We ran r2SCAN+rVV10 with HSE06 band edges on Im-3m W(111) on P-3m1 Pd3P2S8(0001) (remark: this method failed a lab check: a barrier's change between two metals on one substrate) and found that its electron barrier is 1.16 eV and its hole barrier is 1.37 eV.
When NiSi on a 3C-SiC (001) substrate is calculated with r2SCAN with HSE06 band edges (remark: this method failed its lab check), the electron barrier is 0.50 eV and the hole barrier is 1.72 eV.
When I4/mmm NbGa3(001) on F-43m InP(100) is calculated with r2SCAN+rVV10 with HSE06 band edges (remark: this method failed a lab check: a barrier's change between two metals on one substrate), the electron barrier is 0.60 eV and the hole barrier is 0.78 eV.
When Ag(001) on Al2O3(100) (β-gallia structure) is calculated with r2SCAN+rVV10 with HSE06 band edges, the electron barrier is 2.37 eV. Experiment gives Ag on Al2O3 a Schottky barrier for electrons of 2.71 eV (film, 77 K, thermally grown AlOx, 2.5 nm, Fowler-Nordheim tunnelling onset).